DFT results

hybrid DFT (HSE06) run on Mg2ScPd2 [P-3m1], (0001) surface, 11.0 Å film (remark: doubtful: it includes the strain energy of another functional's geometry) finished: surface energy γ = 0.77 J/m^2
hybrid DFT (HSE06) run on CaMgSi2P4 [#82], (100) facet, 15.8 Å film (remark: doubtful: it includes the strain energy of another functional's geometry) finished: surface energy γ = 0.84 J/m^2
MACE-MPA-0 (machine-learned potential) run on MnFeAl2 [Fm-3m], (110) surface, 8.2 Å film finished: surface energy γ = 1.66 J/m^2
SevenNet-0 (machine-learned potential) run on NaBGeO4 [I-4], (100) surface, 7.2 Å film finished: surface energy γ = 0.82 J/m^2